Calculated properties

Crystal & Space group & Functional & Result \\
\hline
CuMgMn4O8 & P1 & HSE06 & calculated least direct gap 2.06 eV \\
ZnFeP2O7 & P-1 & r2SCAN+U & mean Bader basin volume (Zn) 9.9 Å³; mean Bader basin volume (Fe) 11.1 Å³; mean Bader basin volume (P) 2.8 Å³; mean Bader basin volume (O) 14.3 Å³ \\